Within transition-state theory on HSE06-D3(BJ)//r2SCAN+rVV10, the reaction [C6H6N]* + GaMe3 → Me* + [C6H6N]GaMe2 (GaMe3 = trimethylgallium) at a full inhibitor layer of aniline (bound by aniline + OH* → C6H6N* + H2O; 4.2 per nm²) on amorphous HfO2 with 6.7 OH per nm² (1.19 nm² cell, gas at 10 Pa) (remark: not checked against measurements; from a constrained structure, not a true saddle; one patch of a glass that a learned potential made; with estimated vibrations) is found to have a log10 of the rate constant of the reaction from the adsorbed state in s⁻¹ (250 °C) of -8.8.

Within r2SCAN+rVV10, the reaction [C4H9O3P]H* + HfCl4 → [C4H9O3P]HfCl3* + HCl at a full inhibitor layer of butylphosphonic acid (bound by BuPO3H2 + OH* → PC4H10O3* + H2O; 1.4 per nm²) on a-WO3 with 4.1 OH/nm² (W native oxide model) (supercell area of 1.46 nm²) (remark: not checked against measurements; one patch of a glass that a learned potential made) is found to have a reaction energy (from the separated reactants to the separated products) of -0.79 eV.

The reaction O-[C4H12NSi]* + WF6 → O-WF5* + [C4H12NSi]F at a full inhibitor layer of bis(dimethylamino)dimethylsilane (bound by SiMe2(NMe2)2 + H* → SiC4H12N* + C2H7N; 1.8 per nm²) on amorphous Al2O3 with 7.2 OH/nm² (in-plane cell area 1.11 nm², pressure of the gas 10 Pa) was studied in transition-state theory on rev-vdW-DF2//r2SCAN+rVV10 (remark: not checked against measurements; an unconfirmed saddle; one patch of a glass that a learned potential made; the slab has a lower form; with estimated vibrations), where its log10 of the rate constant of the reaction from the adsorbed state in s⁻¹ (400 °C) equals 0.5.

Within optB88-vdW//r2SCAN+rVV10, the reaction MoCl5 → MoCl4* + Cl* at a full inhibitor layer of (dimethylamino)trimethylsilane (bound by SiMe3(NMe2) → SiC3H9* + C2H6N*; 1.1 per nm²) on (110)-oriented Mo with a (2×1) superstructure of O in threefold hollows (one O per two surface Mo atoms) (supercell area of 1.82 nm²) (remark: not checked against measurements; other bonds change too; the inhibitors move aside, over an unknown barrier) is found to have a reaction energy (from the separated reactants to the adsorbed products) of -2.92 eV.